Simulation summary

1. SnK2O3 (Cmc21): r²SCAN, at 0 K, by one route spontaneous electric polarisation (P_s) 12.8 μC cm⁻²